Computed values

DFT-r2SCAN gives the Au_{Ag} defect (next to 10 Ag and 2 Pd) in Ag7 Pd2 (P-31m) (1 in every 21 substituted) a ΔE_sub of -0.21 eV.
PBEsol+DMFT predicts that Co2 Fe1 Mn1 (P4/mmm) has a highest long-lived on-site d-electron moment in the paramagnetic (PM) phase of 3.321 μB and a maximum short-time (τ = 0) d-shell moment of 3.532 μB.
MACE-MPA-0 (machine-learned potential) gives Hf2 Si2 Ta1 Zr1 (Fmm2) (remark: without LO-TO splitting) a maximum zone-center phonon frequency (no LO-TO splitting) of 263 cm-1.
DFT-r2SCAN gives a (010)-oriented surface of Ba3 F3 N1 (P21/m) (6.0 Å thin film) an average nearest-neighbor distance ⟨d_NN⟩ of 2.530 Å, a slab thickness d between the centres of the outermost atoms of 6.758 Å and a shortest interatomic distance of 2.431 Å.
DFT-PBEsol gives the (100) surface of YIrSi3 (I4mm) (8.3 Å film) an E_surf of 1.41 J/m².
DFT-HSE06 predicts that Cd7 Se8 Zn1 (Cm) has a theoretical largest spacing between adjacent energy levels near the Fermi level of 1.565 eV and a theoretical occupied-unoccupied gap of 1.565 eV.
DFT-HSE06 gives Pb4Se3Te (Imm2) a theoretical largest spacing between adjacent energy levels near the Fermi level of 0.493 eV and a theoretical occupied-unoccupied gap of 0.493 eV.
DFT-r2SCAN gives the C_{N} defect (next to 2 In, 2 Sc and 2 Y) in In3 N8 Sc4 Y1 (C2/m) (1 in every 16 substituted) a unit cell dimension a of 21.47 Å, a b of 3.276 Å, a c-axis lattice parameter of 5.643 Å, an avg. dopant–NN distance (6 neighbors) of 2.348 Å and a change in average atomic volume of 0.733 %.
r²SCAN+D3(BJ) gives Sb substituting for Bi in Cu2BiInSe4 (I-42m) (1 in 4) a ΔE_sub of 0.56 eV.
DFT (LDA) gives the S_{C} defect in Hf2TlC MAX phase (dopant: S, 25%) a mean density of states in a window of roughly ±0.4 eV centred on E_F of 0.380 states/eV per atom.
PET-MAD-S 1.6 (machine-learned potential) gives a neutral Ag-on-Li antisite in LiIr2AgO6 (R3) (40-atom cell, from the pure elements) an E_form of 3.66 eV.
r²SCAN+rVV10 predicts that the Sc_{Rh}^{0} defect in B1 Cu2 Rh4 Sc2 (I4/mmm) (36-atom host supercell, chemical potentials taken from the elemental phases) has an E_form of 1.29 eV.